Simulation summary

We ran RPBE on high-Σ asymmetric grain boundary in fcc Rh (Σ75, 52.2°, planes (3 -4 0)/(2 -11 10)) with interstitial C (rank 2 among 141 sites, lowest MLIP energy first, solute density 0.92 nm⁻²) (remark: not checked against measurements) and found that its segregation energy from its most stable site in bulk Rh (negative if bound) is -0.59 eV.